## As substituting for W in free-standing monolayer 2H-WSe2
r2SCAN+rVV10 results
remark: not checked against measurements
formation energy when neutral (from solid As and bcc W): 4.44 eV

## W_Mo defect in freestanding single-layer 2H-MoS2 at +2% biaxial strain
rev-vdW-DF2 results
remark: a lower bound, as the guest's own compounds aren't counted; not checked against measurements
E_form of the neutral defect, Mo-rich, W reference: bcc bulk: 0.16 eV
E_form of the neutral defect, S-rich, W reference: bcc bulk: -2.48 eV

## substitutional Ti at the W site in a freestanding 2H-WS2 monolayer under a compressive biaxial strain of 2%
DFT-HSE06 results
remark: not checked against measurements
defect formation energy in the neutral charge state, with chemical potentials set by hcp Ti and bcc W: 0.00 eV